Simulation summary

- CsCaI3 (space group R-3c), neutral I interstitial, 30-atom cell: r²SCAN (remark: doubtful: the cell, or its vacuum, may be too small for this result) largest spin moment on one atom 0.394 μB
- AlCdCuS₃ (space group Cm), neutral Cd monovacancy, 36-site supercell: r²SCAN (remark: doubtful: the moment doesn't fit the electron count, so bands are partly filled on this k-mesh) net spin moment of the cell 1.635 μB, largest spin moment on one atom 0.181 μB
- vanadium ditelluride (space group P6̄m2), Sb dopant on a Te site (site 1 of 4), 4.17% Sb substitution: PBEsol+DMFT largest lasting moment of a d shell in the paramagnet 1.045 μB, largest instantaneous moment of a d shell 2.144 μB
- RhYMg (space group Pnma), Al dopant on a Mg site, 1 out of 8: GGA-PBEsol substitution energy -0.8 eV
- CoCuMn₂Se₄ (space group P4̄2m): TM (remark: doubtful) net moment 0.8 μB per atom
- calcium pyrotantalate (space group C2/m), Zr dopant on a Ta site, 1 out of 6: GGA-PBEsol net spin moment of the cell 0.981 μB, largest spin moment on one atom 0.230 μB
- Sc₃La₃As₂S (space group Cm): r²SCAN energy of formation -1.2 eV per atom
- AlNbC2 (space group R-3m), (11-20) surface, 7.8 Å film: WC (remark: doubtful) density of states within about 0.2 eV of the Fermi level 0.355 states/eV per atom
- GaCuV₂ (space group P2₁/m): LDA (remark: doubtful: it includes the strain energy of another functional's geometry) energy of formation -0.1 eV per atom
- CdNaRbSe₂ (space group Cccm): r²SCAN bulk modulus 19 GPa
- α-Ga2O3 (space group R-3c): DD-r2SCANH calculated widest gap near the Fermi level 5.854 eV, calculated gap between filled and empty levels 5.854 eV [expt.: band gap 5.1 eV (α, corundum)]
- MoBaSbO₆ (space group P312), (112̄0)-oriented surface, thickness t = 10.8 Å: HSE06 (remark: doubtful: the cells may differ in a second way, such as a distortion that only some of them made, so their differences needn't come from the stated change) calculated smallest direct gap 2.870 eV
- GeSi₁₂C₃ (space group P1), neutral Si monovacancy (site 6 of 12), 32-atom supercell, elemental reference states: LDA (remark: doubtful: it includes the strain energy of another functional's geometry) defect formation energy 1.9 eV
- V₂TiHf₂S₁₀ (space group P3̄m1), neutral Ti-on-vanadium antisite defect, 45-site supercell: r2SCAN+rVV10 density of states within about 0.4 eV of the Fermi level 0.286 states/eV per atom, spin polarisation near the Fermi level 77.23 %, net spin moment of the cell 5.026 μB, largest spin moment on one atom 1.272 μB
- AgPdF₄, (100)-cut slab, t_film ≈ 11 Å, surface ∥ parent {110}_tet: HSE03 density of states within about 0.2 eV of the Fermi level 0.139 states/eV per atom
- PdCoSi (space group P4/nmm), Al dopant on a Si site, 1 out of 8: GGA-PBEsol density of states within about 0.4 eV of the Fermi level 0.905 states/eV per atom, spin polarisation near the Fermi level -26.03 %, net spin moment of the cell 2.465 μB, largest spin moment on one atom 0.433 μB